Computed values

Compound  Case  Theory  Remark  Result
a-InGaZnO₄  Zn atom (bonded to 5 O; 3.87 Å from the defect) at an O vacancy (charge 0; the missing O was bonded to 2 In, 1 Ga and 1 Zn; nearest metals In at 2.0 Å, In at 2.1 Å, Ga at 2.4 Å, Zn at 2.4 Å and In at 3.2 Å)  HSE06 on r2SCAN geometries  such values missed their lab check; a learned potential made the glass  ⁶⁷Zn C_Q -9.4 MHz
amorphous oxide with a metal composition of In:Ga:Zn = 2:1:3  Zn atom (bonded to 4 O; 2.11 Å from the defect) at an O vacancy (charge +2; the missing O was bonded to 1 In, 1 Ga and 2 Zn; nearest metals Zn at 2.1 Å, Zn at 2.2 Å, In at 2.4 Å, Ga at 2.5 Å and In at 3.0 Å)  r²SCAN  such values missed their lab check; a learned potential made the glass  ⁶⁷Zn C_Q 21.4 MHz; quadrupolar asymmetry 0.76
amorphous oxide with a metal composition of In:Ga:Zn = 1:3:2  Zn atom (bonded to 4 O at 1.89 to 2.07 Å), pristine, quenched model 1  r²SCAN  such values missed their lab check; a learned potential made the glass  ⁶⁷Zn C_Q 21.9 MHz; quadrupolar asymmetry 0.55
indium zinc oxide (amorphous, 1 In per 5 Zn)  Zn atom (bonded to 4 O; 2.90 Å from the defect) at an O vacancy (charge +2; the missing O was bonded to 4 Zn; nearest metals Zn at 1.7 Å, Zn at 2.1 Å, Zn at 2.9 Å, Zn at 2.9 Å and Zn at 3.0 Å)  LAK on r2SCAN geometries  such values missed their lab check; a learned potential made the glass  ⁶⁷Zn C_Q 28.2 MHz